Simulation summary

formula & space group & functional & remark & calculated gap between occupied and unoccupied bands at the sampled k-points (may overestimate the band gap, reported as 0 below 0.1 eV) [eV] \\
\hline
NaMn$_5$O$_8$ & Pmna & PBE+U & - & 0.00 \\
LiCrSi$_2$O$_6$ & C2/c & PBE+U & - & 3.20 \\
Ho$_4$DyMn$_2$Sb & I4/mcm & PBE & 4f levels left out & 0.00 \\
LiGd$_4$CuO$_7$ & C2/m & PBE+U & - & 3.11 \\
K$_4$Ni$_2$VO$_6$ & C2/m & PBE+U & - & 1.14 \\
Mn$_3$Fe$_2$O$_6$ & P1 & r2SCAN & - & 0.00 \\
CaMn$_6$O$_8$ & Fm$\bar{3}$m & r2SCAN & - & 0.00 \\
Ag$_4$NiO$_3$ & C2/c & PBE+U & - & 0.00 \\
Ba$_2$WVO$_6$ & Fm$\bar{3}$m & r2SCAN & - & 0.44 \\
MgMn$_9$Zn$_2$O$_{16}$ & C2 & r2SCAN & - & 1.00 \\
YCr$_3$Co$_4$O$_{12}$ & Im$\bar{3}$ & r2SCAN & - & 0.33 \\
Li2CaVF8 & I-4 & PBE+U & - & 2.31 \\
Li$_2$MnSbO$_4$ & Pmn2$_1$ & r2SCAN & - & 0.00 \\
NaTi$_6$Cr$_2$O$_{13}$ & R$\bar{3}$ & PBE+U & - & 0.00 \\
clinopyroxene NaVGe$_2$O$_6$ & - & r2SCAN & - & 0.82 \\
Na$_2$PtCrF$_7$ & Cc & PBE+U & - & 0.85 \\
Na$_{11}$Tl$_3$Mn$_2$O$_9$ & P3 & r2SCAN & - & 0.45 \\
TbFe4Sb12 & Im-3 & PBE & 4f levels left out & 0.00 \\
MgVCrO$_4$ & C2/c & r2SCAN & - & 0.59 \\
Nd$_2$Fe$_4$Al$_3$C$_3$ & Cmcm & PBE & 4f levels left out & 0.00 \\
Tb$_3$Fe$_3$Zn & Cmcm & PBE & 4f levels left out & 0.00 \\
RbMn$_3$As$_5$O$_{19}$ & Cm & PBE+U & - & 0.73 \\
NiSeO$_3$ (nickel selenite) & Pnma & r2SCAN & - & 2.51 \\
Rb$_2$V$_2$O$_3$F$_2$ & C2/m & PBE+U & - & 1.70 \\
Y$_3$MnCo$_2$ & I4$_1$/amd & PBE & - & 0.00 \\
Sr$_7$Ni$_2$MnO$_{12}$ & C2 & r2SCAN & - & 0.00 \\
Hf$_2$V$_3$Si & P6$_3$/mmc & PBE & - & 0.00 \\
Be6Ni7Ge2 & Fd-3m & PBE & - & 0.00 \\
Mn$_3$AgO$_6$ & Cc & r2SCAN & - & 0.47 \\
Fe$_5$B$_3$O$_9$F & Cm & r2SCAN & - & 0.00 \\
CoSO$_4$F & C2/c & r2SCAN & - & 0.82 \\
hexagonal Zn9Fe6SmCa2 & P6/mmm & PBE & 4f levels left out & 0.00 \\